Simulation summary

| formula | space group | theory | me* [m_e] |
|---|---|---|---|
| triclinic Ge4Se7O | P1 | r²SCAN | 0.70 |